DFT results

Q: What does rev-vdW-DF2//r2SCAN+rVV10 give for the reaction Hacac → C5H7O2* + H* (Hacac = acetylacetone (enol)) on NH2/NH3-terminated AlN(0001), with NH2 on 3/4 and NH3 on 1/4 of the topmost Al atoms (supercell area of 1.00 nm²) (remark: not checked against measurements; the polar slab has an unscreened field)?
A: The reaction energy (from the separated reactants to the adsorbed products) is -0.48 eV.

Task: estimate the ωB97M-V//r2SCAN+rVV10 result for the reaction O-H* + Ru(EtCp)2 → O-Ru(EtCp)* + EtCpH (Ru(EtCp)2 = bis(ethylcyclopentadienyl)ruthenium) at a full inhibitor layer of butyl(dimethylamino)dimethylsilane (bound by SiMe2(nBu)(NMe2) + H* → SiC6H15* + C2H7N; 2.1 per nm²), less one molecule per cell, on a-SiO2 with an OH site density of 4.1 sites/nm² (supercell area of 1.45 nm²) (remark: not checked against measurements; one patch of a glass that a learned potential made; the separated products may be too high; the slab has a lower form).
Answer: reaction energy (from the separated reactants to the separated products) 1.89 eV